DFT results

amorphous SiO2 with 4.1 OH/nm², reaction Ru(tmm)(CO)3 → Ru(tmm)(CO)2* + CO (Ru(tmm)(CO)3 = tricarbonyl(trimethylenemethane)ruthenium) at a full inhibitor layer of benzotriazole (bound by benzotriazole + OH* → C6H4N3* + H2O; 2.1 per nm²), in-plane cell area 1.45 nm², pressure of the gas 10 Pa / transition-state theory on r2SCAN+rVV10 (remark: not checked against measurements; an unconfirmed saddle; one patch of a glass that a learned potential made; the slab has a lower form; with estimated vibrations) / log10 of the frequency factor for reaction of the adsorbed molecule in s⁻¹ at 250 °C: 11.9 / log k (base 10, k in s⁻¹) for the surface reaction from the adsorbed state at 250 °C: -8.7
initially clean monoclinic HfO2(-111) with 10.7 × 10¹⁴ O atoms per cm² replaced, each by 2 F atoms, reaction O(surface) + F2(g) → 2 F(surface) + 1/2 O2(g), 1.31 nm² surface cell / HSE06//r2SCAN+rVV10 (remark: not checked against measurements; a rebuilt layer, which a real surface needn't reach) / mean reaction energy between zero coverage and this coverage: -4.64 eV
amorphous In-Ga-Zn oxide (In:Ga:Zn = 3:1:2), O atom (neighbours In at 2.05 Å (which has 5 O), In at 2.08 Å (5 O), In at 2.20 Å (6 O); 2.98 Å from the defect) at an O vacancy (charge +2; the missing O was bonded to 1 In, 1 Ga and 2 Zn; nearest metals Zn at 2.0 Å, Zn at 2.3 Å, In at 2.6 Å, Ga at 2.6 Å and In at 3.3 Å), 1 eV broadening, energy scale calibrated to ZnO's measured peak / LAK with a full core hole on r2SCAN geometries (remark: such values missed their lab check; a learned potential made the glass) / rising-edge energy at 0.25 Mb in the O K-edge absorption spectrum: 530.51 eV / centroid energy of the O K-edge absorption spectrum between 528 and 548 eV: 538.30 eV / O K-edge XAS peak position (1st of 5 peaks): 532.8 eV / E_peak (O K-edge XAS, 2nd of 5 peaks): 535.6 eV / O K-edge absorption peak energy (3rd of 5 peaks): 538.5 eV / X-ray absorption peak energy Ep (O K edge, 4th of 5 peaks): 540.6 eV
aqueous equilibrium [Ce(H2O)8]³⁺ + NO3⁻ ⇌ [Ce(NO3)(H2O)8]²⁺, ligand, in any protonation state: nitrate / PBE0-D3(BJ)/SMD//B3LYP-D4 with no outer waters (remark: the same calculation in ωB97M-V/SMD missed its lab check; the method's mean absolute error on like measurements is 8.8 log units) / common logarithm of the equilibrium binding constant at 25 °C: 0.0
Nb(110) surface / r2SCAN+rVV10 / E_vac − EF: 4.67 eV
Bi at the Σ5 (210)[001] symmetric tilt grain boundary in fcc Cu, one solute atom per 0.86 nm² / r2SCAN (remark: not checked against measurements) / surface segregation energy from a substitutional site in bulk Cu, solute at its most stable site on either fracture surface (negative if bound): -3.29 eV
Pbcn Hf0.5Zr0.5O2 (101) slab in vacuum (5 cation layers), pristine surface, alternating planes of hafnium and zirconium, indexed using lattice parameters 4.9, 5.7 and 5.2 Å / one-shot HSE06 on r2SCAN+rVV10 orbitals and geometries (remark: not checked against measurements; it may have no barrier to the lower form; only metastable; the k-mesh can miss a band edge) / χ (from bulk CBM, face with higher E_vac): 1.33 eV / EA (bulk band edge, lower-vacuum-level surface): 0.96 eV
adsorbate-free Mo (110) facet, Cl atom (bonded to 3 Mo of the surface) of reacted ClF3 (split into Cl (on Mo) and 3 × F (on Mo)), adsorbate coverage of 0.89 per nm² / r2SCAN ΔSCF on r2SCAN+rVV10 geometries (remark: its lab check passed, but had no case like this; other products may be lower) / Cl 2p3/2 binding energy (referenced to the Fermi level, calibrated to one measured line): 199.39 eV
bcc W(100) under a thin melt-quenched Al2O3 layer, layer of 50 atoms per nm², mean of 2 samples, 161 Å² surface cell / r2SCAN (remark: not checked against measurements; a learned potential made the layer; the bare face reconstructs in this cell) / fraction of reflected electrons with conserved in-plane wavevector: 0.51 / interband reflection probability of electrons: 0.41
rock salt GaN with Li on 4.17% of the cation sites and Zr on 8.33% of the cation sites, stress-free, one quasi-random Ga42Zr4Li2N48 cell / PBEsol (remark: not checked against measurements) / cell parameter a: 4.267 Å
bare (0001) face of ruthenium, full inhibitor layer of methanethiol (bound by MeSH → CH3S* + ½ H2), in-plane cell area 1.57 nm², areal density of 6.3 molecules/nm² / r2SCAN+rVV10 / mean S-Ru bond length to the surface: 2.44 Å / average Bader partial charge of the largest surface-bound fragment of a molecule: -0.34 e / change in cell dipole moment relative to the uninhibited surface, positive with the positive end outward: 1.77 e Å
Ga-Zn-O in the amorphous phase (Ga:Zn at. ratio 1:2), Zn atom (bonded to 4 O; 2.49 Å from the defect) at interstitial H (charge -1; as a hydroxyl; nearest metals Zn at 2.4 Å, Ga at 2.5 Å, Zn at 2.5 Å, Zn at 2.5 Å and Ga at 3.0 Å) / r2SCAN (remark: such values missed their lab check; a learned potential made the glass; metals trap two of the electrons, and in HSE06 such forms are almost never as stable as charge +1) / zinc-67 quadrupolar coupling C_Q: 21.7 MHz / quadrupole asymmetry parameter η: 0.53
dissociative ionization of gaseous CuCl(OH) into Cu(OH) + Cl⁺ + 2 e⁻ by electron impact / B2GP-PLYP-D3(BJ)//ωB97X-D3(BJ) (remark: not checked against measurements; the double hybrid and the other functionals disagree) / Eth (thermochemical, 0 K): 15.24 eV
the gas-phase reaction Y(NEt2)3 + H2O → Y(NEt2)2(OH) + HNEt2 / ωB97M(2)//PBE0-D3(BJ) (remark: not checked against measurements) / reaction enthalpy at 298 K: -67.6 kJ/mol
amorphous indium gallium zinc oxide with an atomic ratio of In:Ga:Zn = 2:1:1, O atom (bonded to 1 In and 2 Ga at 1.89 to 2.05 Å), quenched sample no. 4, free of defects / r2SCAN with semicore states (remark: such values missed their lab check; a learned potential made the glass) / electric quadrupole coupling constant C_Q of the O-17 nucleus: 3.88 MHz
PH adsorbed on Co/Si-terminated CoSi(100) / r2SCAN+rVV10//rev-vdW-DF2 (remark: the same calculation in rev-vdW-DF2 missed its lab check; some starts fell apart, so it may be short-lived; the slab's lower magnetic state isn't used) / formation energy ΔEf with respect to gaseous PH3 and H2: -1.26 eV
wz-AlN with a cation-site Yb concentration of 16.7%, zero pressure, single Al40Yb8N48 SQS realization, uniform (no nucleation or domain walls) switching through the layered hexagonal structure / LDA (remark: the same calculation in r2SCAN+rVV10 missed its lab check; real films switch at far lower fields) / Ec,int from the path's maximum slope, forward direction: 21.9 MV/cm / intrinsic coercive field from the maximum slope of the switching path, backward: 21.8 MV/cm
InGaZnO4 (amorphous, low density, 5.24 g/cm³), In atom (bonded to 5 O; 2.89 Å from the defect) at an O vacancy holding two H (charge +2; as one H on metal and a hydroxyl; the missing O was bonded to 2 Ga and 1 Zn; nearest metals Ga at 1.9 Å, Ga at 1.9 Å, Zn at 2.6 Å, In at 3.6 Å and Ga at 3.8 Å) / LAK on r2SCAN geometries (remark: such values missed their lab check, which had only other elements; a learned potential made the glass; the sign means little, as η is near 1) / quadrupole coupling constant C_Q of ¹¹⁵In: 282 MHz
second transition state in the aqueous oxidation of the Si-Si bond of SiH2-Si on an edge of a ten-atom cage cut from silicon and capped with H, as on a (100) face (a cluster model of silicon) by HO2⁻, 3 further explicit waters, etchant at 1 mol/L, multistep oxidation; at this point: Si-O forms, Si-Si breaks and O-O breaks / ωB97M-V/SMD//B3LYP-D4 / Wiberg bond index (WBI) for the Si-Si bond to the departing group: 0.60 / IAO charge on the central Si atom: 0.62 e / intrinsic atomic orbital (IAO) charge of the departing silicon: -0.06 e
H-Si(111) surface with each top Si atom singly terminated, etch step (*Si)GeHCl2 + HF(g) + H2O(g) → *SiH + GeHCl2F(g) + H2O(g) (HF breaking the last Ge-Si back bond, with H2O as the proton's relay), 1.15 nm² surface cell / r2SCAN+rVV10 (remark: its k-points omit Γ, so the gap may be too wide) / highest occupied level of the slab relative to the vacuum level before reaction: -5.54 eV / position of the slab's lowest empty level prior to reaction, with the vacuum level set to zero: -4.11 eV / vacuum-referenced energy of the slab's highest occupied state after reaction and desorption of any volatile product: -5.05 eV
Mg-doped rutile TiO2 with 1 Mg replacing Ti and 1 O vacancy per 8 formula units, most stable candidate in the search, (101) layer of P1 symmetry locked in plane to the IrO2 lattice, rutile prototype axes / PBEsol (remark: not checked against measurements; for one orientation of the dopants; the cell is polar, so this may be a frozen ferroelectric's response; undoped rutile TiO2 comes out much too soft; includes local shifts around the defects) / polarization P from ionic displacements and formal charges: 15.7 μC/cm²
SiClF2* → SiClF* + F* on the Si-terminated tetragonal MoSi2(112) surface / harmonic transition-state theory on r2SCAN+rVV10//rev-vdW-DF2 (remark: the same calculation in rev-vdW-DF2 missed its lab check on barriers; the saddle has no imaginary mode on a rigid slab) / log10(k1/s⁻¹), forward step, T = 200 °C: 7.7 / log10(k1/s⁻¹), forward step, T = 300 °C: 8.5 / log10(k1/s⁻¹), forward step, T = 400 °C: 9.0 / log10 of the reverse rate constant in s⁻¹ at 300 °C, per site at unit coverages: 7.4
gas-phase dissociative electron attachment e⁻ + CuCl(C2Me2) → Cu(C2Me2)⁻ (as loosely held pieces) + Cl, C2Me2: 2-butyne / r2SCAN-D4//ωB97X-D3(BJ) (remark: not checked against measurements) / Eth (thermochemical, 0 K): 4.49 eV
gaseous SiH3Cl, name: chlorosilane / r2SCAN-D4//ωB97X-D3(BJ) (remark: this method's mean absolute error is over its lab check's limit; the ion is at best metastable) / EA_adiab: -0.13 eV
tetragonal (P42/nmc) ZrO2 with Si on 6.25% of the cation sites, clamped to the polar phase's (001) plane at -1% biaxial strain, in its own lowest orientation, one quasi-random Zr30Si2O64 cell / r2SCAN (remark: not checked against measurements; the tetragonal cell is distorted, and is tetragonal only on average) / shortest axis of the pseudocubic unit cell: 5.009 Å / length of the middle pseudocubic axis: 5.095 Å / maximum pseudocubic lattice parameter: 5.275 Å
AlN(0001), with OH on three in four of the top Al atoms and H2O on the rest, Hf atom (in Cl3Hf; bonded to 3 Cl, and to 3 O of the surface) of reacted HfCl4 (split into Cl3Hf (on O) and Cl (with no bond to the surface)), coverage 1.00 per nm² / PBEsol ΔSCF on r2SCAN+rVV10 geometries (remark: its lab check passed, but had no case like this; the slab has an unscreened polarization field; the surface is metastable, as it has a lower form; the slab's own field lowers the top's lines by roughly 0.55 eV against the substrate's; its calibration, in a metal, may not carry over; other products may be lower; less sure for a transition metal in a compound) / Hf 4f7/2 XPS binding energy referred to the vacuum level of the surface before adsorption and calibrated to a single measured peak: 21.51 eV
encounter complex in the gas-phase protolytic reaction of IrF6 with HI yielding IrF5I and HF, spin quartet / r2SCAN-D4//ωB97X-D3(BJ) (remark: not checked against measurements; strong spin-orbit coupling is left out) / relative enthalpy at 298 K (vs. separated reactants): 18.7 kJ/mol
clean TiN(100) slab, surface Ti atom (bonded to 5 N, and to N of the adsorbate; 0.1 Å above the adsorbate-free surface's top heavy atom) beside the adsorbed product of the step HfCp(NMe2)3 → Hf(C5H5)(NMe2)2* + NMe2*, adsorbate coverage of 0.86 per nm² / PBEsol ΔSCF on r2SCAN+rVV10 geometries (remark: its lab check passed, but had no case like this; the program warned about the relaxation's electronic state; the product may have lower forms) / Ti 2p3/2 chemical shift referenced to the substrate's own Ti 2p3/2 line: 0.39 eV
4H-SiC, complex formed by F at an interstitial site and B at the C position, 4H polytype, charge +1, spin 1/2, on the quasi-cubic site of C, about Cs symmetry, nucleus: Si with 1 F at 1.68 Å and 3 C at 1.82 to 1.84 Å, 2.96 Å from the atom with the most spin / HSE06 (remark: the isotropic part lacks core polarization) / ²⁹Si HFC Axx (principal value of smallest magnitude): -4.26 MHz / intermediate-magnitude principal value of the ²⁹Si hyperfine tensor: -4.45 MHz / ²⁹Si HF tensor principal value Aii (largest in magnitude): -8.69 MHz
reaction AlCpI2* → AlCpI* + I* on Al-terminated θ-CuAl2(001) / r2SCAN+rVV10//rev-vdW-DF2 (remark: the same calculation in rev-vdW-DF2 missed its lab check; an adsorbate has partly split) / Ea from the adsorbed reactant: 0.12 eV
aqueous cleavage of the Ga-N bond of [Ga(OH)3-NH2]⁻ (a cluster model of GaN in an alkali) by water, 3 extra explicit H2O, pure water, hydrolysis reaction / ωB97M-V/C-PCM//B3LYP-D4 (remark: this method missed its lab check; the change with temperature is unreliable; the metal has fewer neighbors than in many solids, so may react far more easily than its film; the metal may hold too few waters; ωB97M-V's barriers on metals are below measured ones) / log10 of the Eyring rate constant per bond (s⁻¹) in pure water at 80 °C: 12.9 / log10 of the Eyring rate constant per bond (s⁻¹) in pure water at 160 °C: 13.0
gas-phase reaction SiI3CH2CHCH2 → CH2CHCH2I + SiI2 / r2SCAN-D4//PBE0-D3(BJ) (remark: not checked against measurements) / reaction enthalpy at 298 K: 266.7 kJ/mol